Computed values

[HSE06] rock-salt lithium iodide, Schottky-type pair of vacancies: defect formation energy (components far apart, each fully charged) = 0.83 eV
[r2SCAN] K3H5P4O14 (No. 15), (110) slab, terminated by H (out of KHPO2), with a half layer of O, HPO, K, O, O, O, a half layer of O, HPO, KPO2 (out of KHPO2) and O beneath: surface energy γ = 0.25 J m⁻²
[r2SCAN] CoMnP (No. 62), (001) slab, Mn-terminated, with P beneath: outward relaxation of surface Mn atoms relative to the slab center = 0.02 angstrom
[r2SCAN] monoclinic ZrO2 (P21/c), Cl on O's site next to interstitial O (remark: Cl_O–O_i(+3) has rearranged away from the named sites): (3+/+) defect level above the top of the valence band = 0.41 eV
[r2SCAN+rVV10 with HSE06 band edges] Ga4AlSb5 (R3m), interstitial Ga, in the growth that favours it most (remark: further charges may be stable): formation energy (EF = Eg/2) = 1.91 eV
[r2SCAN] marcasite-type ruthenium diantimonide (No. 58), neutral vacancy on the Ru sublattice (V_{Ru}), Ru-rich conditions: defect formation energy = 2.16 eV
[r2SCAN with HSE06 band edges] GaMg2CuS4 (No. 121), vacancy on the Cu sublattice (V_{Cu}), under the most favorable growth conditions for the defect (remark: further charges may be stable): defect formation energy ΔHD,q (q = 0, EF = EV) = 0.87 eV, defect formation energy ΔHD,q (q = -1, EF = EV) = 1.42 eV
[r2SCAN with HSE06 band edges] K3Cd2SbO6 (C2/m), Si on Sb's site (remark: further charges may be stable): no. of unpaired electrons for defect charge 0 = 1, no. of unpaired electrons for defect charge -1 = 0.00
[r2SCAN] Zr2Au2In (P4/mbm), (110) surface, ending in half a plane of Zr over 2 In and, on the other side, ending in half a plane of Zr over Au: averaged surface energy E_surf = 1.54 J m⁻², average isotropic surface stress (positive = tensile) = 2.8 N/m
[r2SCAN] cubic indium phosphide (No. 216), O-for-P substitution (O_{P}) (remark: at or just beyond a band edge in HSE06): acceptor ionization energy (0/-) = 1.14 eV
[HSE06] palladium(II) oxychloride (Pd2OCl2) (No. 141), (101) slab, Cl-terminated, with Pd beneath, from the bulk band edges: ionization potential (IP) = 7.31 eV
[r2SCAN+rVV10] cotunnite-type PbBr2 (Pnma), (100) surface, ending in Br over Pb and Br: depth of empty surface states below the conduction band minimum = 0.26 eV, tensile surface stress τ averaged over in-plane directions = 0.8 N/m